Computed values

When GaAlAsSb (space group P3m1, no. 156) (at 0.5 GPa) is calculated with PBEsol, the change in volume is -0.799 %.
When Y3Si6N11 (space group P4bm) (at 3 GPa) is calculated with PBE, the change in volume is -2.057 %.
We ran r2SCAN+D3(BJ) on PbSiAs₂ (space group R3m, no. 160) (at 1.5 GPa) and found that its change in volume is -5.673 %.
We ran PBEsol on Pb₂SnTiO₆ (space group P4mm, no. 99) (at 6 GPa) and found that its change in volume is -3.860 %.
When Hf₂SSe₂Te (space group P3m1, no. 156) (at 2 GPa) is calculated with PBE+D3(BJ), the change in volume is -4.798 %.
We ran PBE+D3(BJ) on MgSn₂ZnO₄ (space group P4/nmm, no. 129) (at 4 GPa) and found that its change in volume is -7.816 %.
When RhCo4Ni (space group P3m1) (at 2 GPa) is calculated with PBEsol, the change in volume is -0.815 %.
We ran PBE on tetragonal Ruddlesden-Popper Sr3Hf2O7 (space group I4/mmm) (at 2.5 GPa) and found that its change in volume is -1.753 %.